DFT results

[GGA-PBEsol] K2BeGeTe4 (I-4), +1% biaxial strain in the (001) plane: atomic volume = 33 A^3/atom
[Stillinger-Weber (force field)] HgZn3SeTeS2 (Pmm2): compression modulus = 80 GPa
[PET-OMat-S (machine-learned potential)] rhombohedral NaSrSeCl (R3m, no. 160): formation energy per atom = -1.9 eV/atom
[PBEsol+D3(BJ)] rhombohedral LiCa2AgF6 (R3, no. 146): formation energy per atom = -3.2 eV/atom
[HISS+SOC] orthorhombic Mg3STe2 (Imm2, no. 44): calculated energy band gap = 3.2 eV
[HSEsol] RhPt2Zn (Cmmm), -3% biaxial strain in the (001) plane: lowest ω_opt(Γ) (< 0 if imaginary) = 81.56 cm^-1
[HSE06 hybrid DFT] tetragonal TaNbN (P4/nmm, no. 129): atomic volume = 13 A^3/atom
[HSE06 hybrid DFT] orthorhombic Ir4Ni (Immm, no. 71): compression modulus = 362 GPa
[r2SCAN meta-GGA] trigonal Pb3Sn3S2Se4 (P-3m1, no. 164): atomic volume = 27 A^3/atom
[optB88-vdW] orthorhombic PbSn3Te2Se2 (Cmmm, no. 65) (remark: doubtful: the cell and its end members may not have kept one structure): mixing energy relative to PbSn3Te4 and PbSn3Se4 in the Cmmm structure = 37.71 meV atom⁻¹
[LAK] NbO-type tungsten mononitride, (001) biaxial strain, ε = -2%: density of electronic states g(E) within roughly 0.2 eV on either side of the Fermi level = 0.230 states/eV per atom, ΔE vs. the undeformed cell = 28.21 meV atom⁻¹, direction-averaged in-plane stress σ_ip (positive for tension) = -19.57 GPa
[PET-OMat-S (machine-learned potential)] orthorhombic V5Pb (Cmmm, no. 65): atomic volume = 15 A^3/atom